At the transition-state theory on optB88-vdW//r2SCAN+rVV10 level, the reaction [CO2]H* + RuO4 → [CO2]ORuO2(OH)* at a full inhibitor layer of HCOOH (bound by HCOOH → CHO2* + ½ H2; 7.6 per nm²) on bare Ru(0001) slab (1.57 nm² cell, gas at 10 Pa) (remark: not checked against measurements; with estimated vibrations) shows an activation energy of the reaction from the adsorbed state, from the local Arrhenius slope at 250 °C of 1.13 eV, a log10 of the rate constant from the adsorbed state in s⁻¹ at 250 °C of 2.3, a log kb (base 10, backward reaction, s⁻¹) at 250 °C of -4.0 and a decadic logarithm of the reaction probability per incident molecule at 250 °C of -3.5.
At the transition-state theory on r2SCAN+rVV10 level, the reaction O-H* + HfI4 → O-HfI3* + HI at a full inhibitor layer of trimethoxy(propyl)silane (bound by Si(nPr)(OMe)3 + H* → SiC5H13O2* + CH4O; 2.8 per nm²) on non-crystalline SiO₂ with 4.1 surface OH groups per square nanometer (1.45 nm² cell, gas at 10 Pa) (remark: not checked against measurements; one patch of a glass that a learned potential made; the slab has a lower form; with estimated vibrations) shows an activation energy of the reaction from the adsorbed state, from the local Arrhenius slope at 250 °C of 1.68 eV, a log₁₀ of the Arrhenius prefactor for the surface reaction starting from the adsorbed state, in s⁻¹, at 250 °C of 13.0, a log10 of the rate constant from the adsorbed state in s⁻¹ at 250 °C of -3.2, a log kb (base 10, backward reaction, s⁻¹) at 250 °C of 12.5 and a decadic logarithm of the reaction probability per incident molecule at 250 °C of -17.2.
At the transition-state theory on optB88-vdW//r2SCAN+rVV10 level, the reaction Mo(cht)(CO)2* + H2 → Mo(cht)(CO)2(H2) (which leaves the surface) on amorphous Al2O3 with 7.2 OH per nm², carrying the product of Mo(cht)(CO)3 → Mo(cht)(CO)2* + CO (1.11 nm² cell, gas at 10 Pa) (remark: not checked against measurements; one patch of a glass that a learned potential made; the slab has a lower form) shows an activation energy of the reaction from the adsorbed state, from the local Arrhenius slope at 250 °C of 0.86 eV, a log10 of the rate constant from the adsorbed state in s⁻¹ at 250 °C of 3.6, a log kb (base 10, backward reaction, s⁻¹) at 250 °C of 10.2, a −kB d ln k_des/d(1/T) of the gaseous product at 250 °C of 1.04 eV, a log10 of the rate coefficient for desorption of the gaseous product in s⁻¹ at 250 °C of 8.5 and a decadic logarithm of the reaction probability per incident molecule at 250 °C of -10.7.
According to transition-state theory on optB88-vdW//r2SCAN+rVV10, the reaction MoOCl4 → MoCl4* + O* at a full inhibitor layer of aniline (bound by aniline → C6H6N* + ½ H2; 2.6 per nm²) on bare Mo(110) (1.54 nm² cell, gas at 10 Pa) (remark: not checked against measurements; each molecule is taken to wait as the bound ion; from a constrained structure, not a true saddle; the adsorbed precursor is ionized, so this holds only at about one per cell; with estimated vibrations) has an activation energy of the reaction from the adsorbed state, from the local Arrhenius slope at 400 °C of 1.73 eV, a log10 of the rate constant from the adsorbed state in s⁻¹ at 400 °C of -0.8 and a lg(rf / s⁻¹) per site, reverse reaction excluded, T = 400 °C of -0.8.
According to transition-state theory on optB88-vdW//r2SCAN+rVV10, the reaction HfI4 → HfI3* + I* at a full inhibitor layer of butanethiol (bound by BuSH → C4H9* + S* + ½ H2; 2.7 per nm²), less one molecule per cell, on bare W(110) (1.48 nm² cell, gas at 10 Pa) (remark: not checked against measurements; from a constrained structure, not a true saddle; the inhibitors move aside, over an unknown barrier; with estimated vibrations) has an activation energy of the reaction from the adsorbed state, from the local Arrhenius slope at 250 °C of 0.03 eV, a log10 of the rate constant from the adsorbed state in s⁻¹ at 250 °C of 12.9, a log kb (base 10, backward reaction, s⁻¹) at 250 °C of 11.7 and a lg(rf / s⁻¹) per site, reverse reaction excluded, T = 250 °C of 3.9.
According to transition-state theory on rev-vdW-DF2//r2SCAN+rVV10, the reaction O-H* + Hf(NMe2)4 → O-Hf(NMe2)3* + HNMe2 (Hf(NMe2)4 = tetrakis(dimethylamido)hafnium) at a full inhibitor layer of (dimethylamino)trimethylsilane (bound by SiMe3(NMe2) + H* → SiC3H9* + C2H7N; 2.0 per nm²), less one molecule per cell, on β-Si₃N₄(0001) with 6.0 OH/nm² and 6.0 NH/nm² (1.50 nm² cell, gas at 10 Pa) (remark: not checked against measurements; from a constrained structure, not a true saddle; the slab has a lower form; with estimated vibrations) has an activation energy of the reaction from the adsorbed state, from the local Arrhenius slope at 250 °C of 0.07 eV, a log10 of the rate constant from the adsorbed state in s⁻¹ at 250 °C of 12.4, a log kb (base 10, backward reaction, s⁻¹) at 250 °C of 5.6 and a decadic logarithm of the reaction probability per incident molecule at 250 °C of 0.0.
According to transition-state theory on optB88-vdW//r2SCAN+rVV10, the reaction O-H* + HfCp(NMe2)3 → O-Hf(C5H5)(NMe2)2* + HNMe2 (HfCp(NMe2)3 = (cyclopentadienyl)tris(dimethylamido)hafnium) at a full inhibitor layer of iodoethane (bound by EtI → C2H5* + I*; 1.7 per nm²), less one molecule per cell, on non-crystalline HfO₂ with 6.7 surface OH groups per square nanometer (1.19 nm² cell, gas at 10 Pa) (remark: not checked against measurements; one patch of a glass that a learned potential made; with estimated vibrations) has an activation energy of the reaction from the adsorbed state, from the local Arrhenius slope at 250 °C of 0.43 eV, a log10 of the rate constant from the adsorbed state in s⁻¹ at 250 °C of 7.6 and a decadic logarithm of the reaction probability per incident molecule at 250 °C of -0.2.
At the transition-state theory on optB88-vdW//r2SCAN+rVV10 level, the reaction Zr(NMe2)4 → C8H23N4Zr* + H* (by C-H scission; Zr(NMe2)4 = tetrakis(dimethylamido)zirconium) at a full inhibitor layer of acetic acid (bound by AcOH → C2H3O2* + ½ H2; 6.7 per nm²) on bare Cu(111) slab (1.48 nm² cell, gas at 10 Pa) (remark: not checked against measurements; an unconfirmed saddle; the inhibitors move aside, over an unknown barrier; with estimated vibrations) shows an activation energy of the reaction from the adsorbed state, from the local Arrhenius slope at 250 °C of 1.09 eV, a log10 of the rate constant from the adsorbed state in s⁻¹ at 250 °C of 0.2, a log kb (base 10, backward reaction, s⁻¹) at 250 °C of 5.1 and a decadic logarithm of the reaction probability per incident molecule at 250 °C of -12.4.